Calculated properties

According to r2SCAN+rVV10, Cu substituting for Co in SrVCoP2 (I-4m2) (1 in 5) (remark: doubtful: it includes the strain energy of another functional's geometry) has a substitutional energy of 0.16 eV.
According to DFT-LDA, Zr substituting for W (site 2 of 3) in W3MoCrN5 (P3m1) (1 in 12) (remark: doubtful: it includes the strain energy of another functional's geometry) has a substitutional energy of -3.45 eV.
At the SevenNet-0 (machine-learned potential) level, N substituting for O (3-fold site) in Hf3TiO8 (P-43m) (1 in 16) shows a substitutional energy of 5.11 eV.
At the r2SCAN meta-GGA level, oxygen substituting for nitrogen (ON) (next to 1 C) in tetragonal MnC4N6 (P42/mnm, No. 136) (1 out of 24) (remark: not the ground state; doubtful: the cell isn't fully relaxed) shows a substitutional energy of -1.01 eV.
According to HSE06 hybrid DFT, titanium substituting for zirconium (TiZr) in orthorhombic ZrCs2O3 (Cmcm, No. 63) (1 out of 6) has a substitutional energy of 0.44 eV.
According to r2SCAN meta-GGA, Ba substituting for Cs in Cs2KMoF6 (Fm-3m) (1 in 6) has a substitutional energy of 0.86 eV.
According to r2SCAN+D3(BJ), silicon substituting for aluminum (SiAl) in rhombohedral Al3WHf2 (R-3m, No. 166) (1 out of 12) has a substitutional energy of -0.22 eV.
According to r2SCAN+D3(BJ)-ATM, lithium substituting for silver (LiAg) in tetragonal In2AgNb (P4/mmm, No. 123) (1 out of 8) has a substitutional energy of -0.44 eV.